diamond cubic Si (Fd-3m), Ga on Si's site next to interstitial Fe, charge 0, spin 3/2, about C3v symmetry, nucleus: Si with 4 Si at 2.34 to 2.36 Å, 4.79 Å from the atom with the most spin, mean of 3 alike by r²SCAN on HSE06 geometries (remark: the isotropic part lacks core polarization) -> Si-29 contact hyperfine constant 2.96 MHz, A_dip(²⁹Si) (A∥ = A_iso + 2A_dip) -0.42 MHz
beta-Si3N4 (P63/m), Fe on Si's site, charge -2, spin 2, about Cs symmetry, nucleus: Si with 4 N at 1.65 to 1.76 Å, 3.02 Å from the atom with the most spin, mean of 2 alike by PBEsol on HSE06 geometries (remark: the isotropic part lacks core polarization) -> Si-29 contact hyperfine constant -1.61 MHz, A_dip(²⁹Si) (A∥ = A_iso + 2A_dip) -0.57 MHz
4H-SiC, H–vacancy defect pair (H_i–V_Si), 4H polytype, charge -2, spin 1/2, on the quasi-cubic site of Si, about C1 symmetry, nucleus: Si with 4 C at 1.84 to 1.90 Å, 1.84 Å from the atom with the most spin by DD-PBE0 on HSE06 geometries (remark: the isotropic part lacks core polarization) -> Si-29 contact hyperfine constant 27.8 MHz, A_dip(²⁹Si) (A∥ = A_iso + 2A_dip) 1.09 MHz
sinoite (Si2N2O), H–C defect pair (H_i–C_N), charge -1, spin 1/2, about C1 symmetry, nucleus: Si with 1 O at 1.64 Å, 3 N at 1.74 to 1.84 Å and 1 H at 1.80 Å, 1.8 Å from the atom with the most spin by r²SCAN on HSE06 geometries (remark: this charge is never the stable one; the isotropic part lacks core polarization) -> Si-29 contact hyperfine constant -72.9 MHz, A_dip(²⁹Si) (A∥ = A_iso + 2A_dip) -13.1 MHz
α-quartz SiO2 (P3221), N–C defect pair (N_O–C_Si), charge 0, spin 1/2, about C1 symmetry, nucleus: Si with 3 O at 1.61 to 1.62 Å and 1 N at 1.74 Å, 1.74 Å from the atom with the most spin by DD-PBE0 on HSE06 geometries (remark: the isotropic part lacks core polarization) -> Si-29 contact hyperfine constant 44.5 MHz, A_dip(²⁹Si) (A∥ = A_iso + 2A_dip) -1.07 MHz